Simulation summary

monoclinic GePdPtSi (Pm) / DFT-PBE / volume: 16 Å^3/atom
tetragonal ordered CsSn0.5Ge0.5Cl3 (P4/mmm) / DFT-PBEsol / a: 5.372 Å / c-axis lattice parameter: 10.74 Å / ρ_calc: 3.589 g/cm³ / mean distance to the closest neighbouring atom: 2.863 Å
orthorhombic ordered Ge0.5Sn0.5O2 (Cmmm), +3% uniaxial strain along [010] / rigid-ion Morse (force field) / volume: 11 Å^3/atom
rhombohedral Al2Ga5O12Sc (R3) / MACE-MPA-0 (machine-learned potential) / K0: 201 GPa
monoclinic Al2CoNi (Pm), +1.6% biaxial strain in the (001) plane / DFT-PBEsol / a: 4.379 Å / cell length b: 2.811 Å / c-axis lattice parameter: 8.027 Å / ρ_calc: 5.790 g/cm³ / mean distance to the closest neighbouring atom: 2.420 Å / shortest Co nearest-neighbour distance: 2.354 Å
ferroelectric lithium tantalate / DFT-PBE / ΔEf: -2.7 eV per atom [experimental value: formation enthalpy = -1419.2 kJ/mol (hexagonal, 298 K)]
monoclinic ordered Hg3SnSe3.5Te0.5 (Pm) / DFT (LDA) / density of electronic states g(E) within roughly 0.4 eV on either side of the Fermi level: 0.255 states/eV per atom
orthorhombic BiGaNi2 (Pmn21), -1.5% uniaxial strain along [001] / DFT-PBE / a: 4.073 Å / cell length b: 6.280 Å / c-axis lattice parameter: 5.094 Å / ρ_calc: 10.10 g/cm³ / mean distance to the closest neighbouring atom: 2.536 Å / shortest Bi nearest-neighbour distance: 2.735 Å